Ca2Cu2Si [C2/c], (010) surface, 11.0 Å film; PET-OMat-S (machine-learned potential); surface energy 0.75 J m-2